compound & case & method & remark & log10 of the site-normalized forward rate constant in s⁻¹ at unit coverages, 200 °C & log10 of the site-normalized forward rate constant in s⁻¹ at unit coverages, 300 °C & log10 of the site-normalized forward rate constant in s⁻¹ at unit coverages, 400 °C \\
\hline
*MoBr$_{4}$ + *Al → *MoBr$_{3}$ + *AlBr on Mo(110) & - & harmonic transition-state theory on rev-vdW-DF2 & this method missed its lab check on barriers; close to its periodic image, so may depend on the cell's size; a reactant or product has no intact minimum; further bonds break past the saddle & 8.5 & 9.3 & 9.8 \\
reaction Ru(EtCp)(dmpd)* + H* → Ru(EtCp)* + Hdmpd* on Ru(0001) & Hdmpd: 2,4-dimethyl-1,3-pentadiene, dmpd: 2,4-dimethylpentadienyl & harmonic transition-state theory on rev-vdW-DF2 & this method missed its lab check on barriers; an adsorbed state has a lower form, perhaps behind a barrier; the path may rise further; only an estimate, as no saddle converged & 1.5 & 3.3 & 4.6 \\